Calculated properties

| Crystal | Space group | Theory | Result | measured |
|---|---|---|---|---|
| Mo2C | Pn-3m, #224 | r²SCAN | mass per unit volume 7.54 g/cm^3; signed distance to the hull of all other phases (positive above) 1147 meV per atom; DOS(E_F) 0.64 per eV per atom | Mo2C (hexagonal close-packed, P63/mmc): density 9.18 g/cm³ |
| Mg3TaO2N2 | P4/mmm, #123 | r²SCAN | mass per unit volume 6.61 g/cm^3; signed distance to the hull of all other phases (positive above) 203 meV per atom; cohesive energy E_c 5.51 eV per atom; DOS(E_F) 0.14 per eV per atom | - |